Calculated properties

formula; symmetry; method; bulk modulus [GPa]
InBiTe2; C2/m; r²SCAN; 29
Sn2GeSi9; P3m1, No. 156; GFN1-xTB (tight binding); 76